DFT results

| Compound | Space group | Theory | Result |
|---|---|---|---|
| Co3Pt8 | C2/m | SOGGA | density of states N(E) averaged over approximately EF ± 0.4 eV 1.185 states/eV per atom; spin polarization near the Fermi level -35.19 %; highest spin magnetic moment among all atomic sites 1.977 μB |
| TaTiNi2 | P4/mmm | PBEsol+DMFT | calculated band gap 0.00 eV |